Computed values

| compound | system | theory | remark | result |
|---|---|---|---|---|
| pristine Cu(111) | ordered monolayer of the phosphonic acid C18H39O3P (R-PO(OH)2 → RPO3H* + ½ H2, R = octadecyl), 5.21 molecules/nm², 2 per cell | optB88-vdW on rev-vdW-DF2 geometries | not checked against measurements | reaction energy per molecule (from the uncoated surface and the gas, negative if favourable) -3.54 eV |
| bare α-Al2O3(0001) | ordered monolayer of the amine C6H7N (R-NH2 → RNH2*, R = phenyl), 3.41 molecules per nm², 2 per cell | optB88-vdW on rev-vdW-DF2 geometries | not checked against measurements | reaction energy per molecule (from the uncoated surface and the gas, negative if favourable) -2.02 eV |
| adsorbate-free monoclinic HfO2(001) surface | ordered monolayer of the phosphonic acid C2H7O3P (R-PO(OH)2 → RPO3H* + H*, R = ethyl, H* on a surface anion), 2.53 molecules/nm², 2 per cell | BEEF-vdW on rev-vdW-DF2 geometries | not checked against measurements; protons moved, so the layer isn't quite the equation's product; includes a rearrangement of the surface | reaction energy per molecule (from the uncoated surface and the gas, negative if favourable) -2.96 eV |
| bare TiN(100) | ordered monolayer of the phosphonic acid C4H11O3P (R-PO(OH)2 → RPO3H* + ½ H2, R = butyl), 4.48 molecules per nm², 2 per cell | r²SCAN+rVV10 on rev-vdW-DF2 geometries | not checked against measurements | reaction energy per molecule (from the uncoated surface and the gas, negative if favourable) -3.65 eV; work function of the uncoated surface 2.78 eV |